Calculated properties

formula; system; functional; remark; NQCC C_Q for ¹⁷O [MHz]
InGaZnO4 in a low-density amorphous state at 5.53 g/cm³; "O atom (bonded to 2 Ga and 1 Zn; 3.93 Å from the defect) at an O vacancy (charge +2; the missing O was bonded to 3 Ga and 1 Zn; nearest metals Ga at 2.1 Å, Zn at 2.3 Å, Ga at 2.4 Å, Ga at 2.4 Å and Ga at 3.1 Å)"; HSE06 on r2SCAN geometries; "such values missed their lab check; a learned potential made the glass"; 5.52